At the DFT-r2SCAN level, a (110) film of ZrO2 (about 7 Å thick) shows an electron affinity χ of 1.9 eV. At the DFT-r2SCAN level, NiCu4Co3 [Pm] shows a near-Fermi-level density of states (DOS, window half-width ≈ 0.4 eV) of 0.686 states/eV per atom, a DOS spin polarization near EF of -58.82 % and a maximum local spin moment of 1.913 Bohr magnetons. At the optB88-vdW level, TaNb2W3 [P4/mmm] shows a calculated energy band gap of 0.0 eV. According to DFT-r2SCAN, NiRhRu4 [P3m1] has a formation enthalpy of 0.1 eV per atom. According to DFT (LDA), a neutral vacant iodine site (Va_I) in LaF2I [R-3m] (32-atom cell) has a calculated maximum bandgap in the neighbourhood of the Fermi energy of 2.561 eV and a calculated HOMO-LUMO gap of 0.523 eV. At the DFT-PBEsol level, a chromium-for-iron substitution (Cr_Fe) in IrFeHf2 [P4/mmm] (1 in 8) shows a near-Fermi-level density of states (DOS, window half-width ≈ 0.4 eV) of 0.638 states/eV per atom, a DOS spin polarization near EF of 25.53 %, a net spin magnetic moment per cell of 3.771 Bohr magnetons and a maximum local spin moment of 1.005 Bohr magnetons. According to r2SCAN+D3(BJ)-ATM, the (11-20) surface of GaAl3N3As [P3m1] (8.2 Å film) has a surface energy σ of 0.8 J/m^2. According to r2SCAN+SOC, a neutral Ag-on-Mg antisite in Ba3MgAg2 [P4/mmm] (24-atom cell) has a near-Fermi-level density of states (DOS, window half-width ≈ 0.4 eV) of 0.865 states/eV per atom. According to rMS-RPBEl, an indium-for-molybdenum substitution (In_Mo) in MoTaS3Te [P2/m] (1 in 4) has a near-Fermi-level density of states (DOS, window half-width ≈ 0.4 eV) of 0.446 states/eV per atom. According to DFT-HSE06, a neutral vacant palladium site (Va_Pd) (14-fold site) in Pd4Ti3 [R-3] (28-atom cell) has a near-Fermi-level density of states (DOS, window half-width ≈ 0.4 eV) of 0.603 states/eV per atom. At the r2SCAN+rVV10 level, a neutral vacant nitrogen site (Va_N) (site 2 of 2) in CrCa3N3 [Cmcm] (28-atom cell) (remark: doubtful: differences from other cells or methods may come from unequal k-meshes, smearings or other settings) shows a maximum local spin moment of 1.886 Bohr magnetons. According to DFT-r2SCAN, Sc2MgN (11-20) [P6_3/mmc] (8.0 Å film) has a near-Fermi-level density of states (DOS, window half-width ≈ 0.2 eV) of 0.955 states/eV per atom. According to DFT-r2SCAN, AlZn4Sr2Ge3 [P-4m2] has a unit-cell parameter a of 4.296 Å and a cell length c of 10.88 Å. At the DFT-HSE06 level, orthorhombic CaGeO3 perovskite shows a calculated min. direct gap of 3.986 eV. At the DFT-r2SCAN level, a neutral W-on-Ta antisite (14-fold site) in Ta2NbW4 [Cm] (28-atom cell, from the pure elements) shows an E_f of -0.2 eV. At the DFT-PBEsol level, the (100) surface of HfZrSn [P4/nmm] (8.2 Å film) shows a work function Φ of 4.0 eV. According to SOGGA, Al3CuNiCo [P4mm] (remark: doubtful: it includes the strain energy of another functional's geometry) has a formation enthalpy of -0.5 eV per atom. At the vdW-DF3-opt2 level, Ba6NO3F2 (010) [C2/m] (5.9 Å film) shows a work function Φ of 2.3 eV. According to DFT-r2SCAN, Sn2AgCu3S4Se2 [P1] has a density of 5.156 g/cc, an average distance from each atom to its closest neighbor of 2.356 Å, a unit-cell parameter a of 6.559 Å, a length of lattice vector b of 6.811 Å, a cell length c of 6.835 Å and an average distance between Ag and its 4 nearest neighbours of 2.577 Å. According to DFT-r2SCAN, a (110) film of MgYPt2 (about 7 Å thick, with In for the outermost Mg) has a near-Fermi-level density of states (DOS, window half-width ≈ 0.2 eV) of 0.321 states/eV per atom. According to DFT-r2SCAN, Br substituting for Te (6-fold site) in a sheet of VTe5 (1 in 30) (remark: doubtful) has a work function Φ of 4.5 eV. At the PET-OMat-S (machine-learned potential) level, InCuMgTe3 [Cm] shows a wavenumber of the lowest-lying optical phonon at the Brillouin zone centre (negative if imaginary) of 42.36 1/cm. According to v2-sregTM, a (100) film of Sc2Se (about 7 Å thick) has a calculated energy band gap of 0.0 eV. According to DFT-r2SCAN, a neutral bismuth interstitial (Bi_i) in BiCu6O8 [Fm-3m] (30-atom cell) has a maximum displacement of a host atom from its unrelaxed position of 0.048 Å.